First-principles data

| Formula | Symmetry | Case | Functional | Work function [eV] |
|---|---|---|---|---|
| Nb2Co2In | P4/mbm | (100) surface, 3.5 Å film | MS0 | 4.17 |
| MnTa | - | (110) slab, about 13 Å thick, with Ru for the outermost Mn | WC | 4.86 |
| Mo2Sb3 | C2/m | (100) surface, 11.8 Å film | r2SCAN+SOC | 4.90 |
| PdAu | Pmma | (100) surface, 7.0 Å film | r2SCAN+SOC | 5.36 |
| (110)-oriented BiAu surface | Fm-3m, cubic | 14.4 Å film | HSE06 | 4.43 |
| (010)-oriented BiSn3Au6 surface | Cmc21, orthorhombic | 10.8 Å film | r2SCAN | 4.53 |
| Ni2Co | - | (0001) slab, about 12 Å thick ({111} on the underlying cubic axes), with Fe for the outermost Ni | PBEsol | 5.26 |
| Fe3Si (triiron silicide) | P63/mmc, hexagonal | (0001) face, 4.1 Å film | rVV10 | 5.04 |